compound	symmetry	case	theory	result	measured
TiO2(B)	C2/m	-	DFT (LDA)	calculated minimum vertical band gap 2.958 eV	TiO2 (anatase, I41/amd): smallest direct gap 3.5 eV
rhombohedral Li2NiCo3O8	No. 160	pressure: 1.5 GPa	MACE-MPA-0 (machine-learned potential)	atomic volume 9.4 A^3/atom	-
hexagonal W3VS8	No. 187	-	PBE+D3(BJ)	total magnetic moment per atom 0.06 μB/atom	-
monoclinic PdPtSi2	No. 11	lattice parameters set to PdNiSi2 values	r²SCAN+rVV10	calculated band gap 0.00 eV	-
hexagonal WVSe4	No. 187	-	LAK	calculated band gap 0.00 eV	-
rhombohedral CuZnSTe	No. 160	-	DFT-r2SCAN	density of states N(E) averaged over approximately EF ± 0.2 eV 0.388 states/eV per atom; ⟨vF⟩ 4.781 10⁵ m/s	-
monoclinic GeSiN2O	No. 8	biaxially strained by -2.4% in the (100) plane	DFT-PBE	atomic volume 12.7 A^3/atom	-
In2Ga4P5As	Cm	-	DFT-PBEsol	hole effective mass (harmonic mean over directions) 0.195 mₑ	-